DFT results

| Formula | System | Theory | Remark | Result |
|---|---|---|---|---|
| wurtzite GaN | Mn_{Ga}–Ca_{Ga}, charge 0, spin 3/2, about Cs symmetry, nucleus: Ga with 4 N at 1.94 to 1.97 Å, 3.14 Å from the atom with the most spin, mean of 2 alike | PBEsol on HSE06 geometries | - | quadrupole coupling eQVzz/h of ⁶⁹Ga 7.71 MHz; net spin on the atom (in its Voronoi cell) 0.008 electrons |
| monoclinic Ga2O3 | Sr_{Ga}, charge +2, spin 3/2, on the Ga site with 6 O at a mean 2.00 Å, about Cs symmetry, nucleus: Ga with 4 O at 1.83 to 1.92 Å, 4.67 Å from the atom with the most spin, mean of 2 alike | DFT-HSE06 | a lower, rearranged state exists; a state with opposed spins is lower; the ground state is unsure; the sign means little, as η is near 1 | quadrupole coupling eQVzz/h of ⁶⁹Ga 25.9 MHz; field-gradient asymmetry η 0.94 |